First-principles data

Formula & System & Theory & Average Zn–N(ring) bond length [Å] & Average zinc–hydroxide bond distance [Å] & Mean bond length ⟨Zn–O$_w$⟩ [Å] & n$_{HB}$ donated to outer-shell waters & Hydrogen-bond number N$_{HB}$ (donor: outer waters, acceptor: solute) \\
\hline
[Zn(C$_3$H$_4$N$_2$)(OH)(H$_2$O)$_3$]+ in aqueous media & trigonal bipyramidal, singlet, ligand bound by 1 ring N, protonated at ring N; ligand, in any protonation state: pyrazole & B3LYP-D4/C-PCM with 12 explicit outer waters & 2.031 & 1.951 & 2.164 & 7 & 3 \\